DFT results

Q: What does HSE06 on r²SCAN geometries give for an O atom (bonded to 1 In and 2 Ga; 3.79 Å from the defect) at an O vacancy holding two H (charge 0; as two H on metals; the missing O was bonded to 1 In and 3 Zn; nearest metals Zn at 1.9 Å, In at 2.0 Å, Zn at 2.1 Å, Zn at 2.9 Å and Zn at 3.1 Å) in InGaZnO4 in a low-density amorphous state at 4.75 g/cm³ (remark: such values missed their lab check; a learned potential made the glass)?
A: The ¹⁷O quadrupolar coupling constant C_Q is 5.20 MHz.